DFT results

We ran HISS+SOC on the (110) surface of tetragonal CaSrBa2 in P4mm (16.9 Å thick layer) (remark: doubtful: it includes the strain energy of another functional's geometry) and found that its surface energy per unit area is 0.37 J/m^2.

When the (100) surface of tetragonal AuKTe2 in P4/mbm (12.1 Å thick layer) is calculated with DFT (r2SCAN), the surface energy per unit area is 0.16 J/m^2.

We ran DFT (r2SCAN) on the (110) surface of tetragonal NiMoTi2 in P4/mmm (8.7 Å thick layer) and found that its surface energy per unit area is 2.25 J/m^2.

We ran AM05 on the (11-20) surface of hexagonal SrLiP in P63/mmc (10.9 Å thick layer) (remark: doubtful: it includes the strain energy of another functional's geometry) and found that its surface energy per unit area is 0.97 J/m^2.

When the (100) surface of CaRuGa2 in Pnma (11.0 Å film) is calculated with MACE-MPA-0 (machine-learned potential), the surface energy per unit area is 1.09 J/m^2.

We ran PET-OMat-S (machine-learned potential) on the (010) surface of B5PAs2Sb2 in Imm2 (3.5 Å film) and found that its surface energy per unit area is 0.89 J/m^2.

When the (010) surface of monoclinic InCdLiSe3 in Cm (4.2 Å thick layer) is calculated with MACE-MPA-0 (machine-learned potential), the surface energy per unit area is 0.27 J/m^2.

We ran EAM (force field) on the (10-10) surface of hexagonal Co2Mo in P63/mmc (8.0 Å thick layer) and found that its surface energy per unit area is 2.21 J/m^2.